[DFT (r2SCAN)] Y3NiPd (space group C2/m): volume = 23.7 Å³ per atom
[DFT (r2SCAN)] trigonal Y8Ga15Sb (space group P3m1): volume = 21.2 Å³ per atom
[r²SCAN+U] orthorhombic K4BaCu6O12 (space group Cmmm): shear modulus = 21 GPa, Young's modulus = 55 GPa
[r²SCAN+U] Cs2CeCuF6 (space group Fm-3m): formation energy = -3.13 eV per atom
[DFT (r2SCAN)] Pb2HfO6 (space group P42/mnm): shear modulus = 71 GPa, Young's modulus = 187 GPa
[DFT (r2SCAN)] LaCeN3 (space group Cmcm), (201) surface: work function = 1.91 eV
[hybrid DFT (HSE06)] monoclinic RbY3Hf2O9 (space group P21): computed least direct gap = 5.31 eV
[G₀W₀@r²SCAN (with r²SCAN's spin-orbit coupling added)] cubic Li3InN2 (space group Ia-3): computed least direct gap by G0W0 with spin-orbit coupling = 2.55 eV, computed excess of the least direct gap over the band gap by G0W0 with spin-orbit coupling = 0.00 eV
[DFT (r2SCAN)] (111) cubic LuNi4Sn surface (space group F-43m), no spin: surface energy = 1.63 J/m²
[DFT (r2SCAN)] (100) tetragonal Ni5CuGe2 surface (space group I4/mmm), no spin: surface energy = 1.93 J/m²
[DFT (r2SCAN)] monoclinic NaCo4GeO10 (space group C2/m): bulk modulus = 62 GPa
[DFT (r2SCAN)] (10-10) hexagonal YZr3N4 surface (space group P63mc): work function = 2.31 eV
[the study of doping limits (r²SCAN+rVV10, against HSE06's band edges)] trigonal Cs6Mg5RuBr18 (space group P-31m): n-type doping limit below the conduction-band bottom = 2.58 eV
[DFT (r2SCAN)] monoclinic Ba4Ti3O10 (space group C2/c): formation energy = -3.27 eV per atom
[DFT (r2SCAN)] YCo2P2 (space group I4/mmm): density = 6.49 g/cm³, energy above competing phases = -2 meV/atom, cohesive energy = 5.10 eV/atom, states at Fermi level = 0.29 per eV per atom
[DFT (r2SCAN)] orthorhombic WRh2 (space group Immm): magnetic moment = 0.00 μB per atom